Simulation summary

GGA-PBEsol predicts that substitutional Ni on the Au site in Cu3Au2 (P4/m, No. 83) (1 of 12 replaced) has a density of states N(E) averaged over approximately E_F ± 0.4 eV of 0.294 states/eV per atom.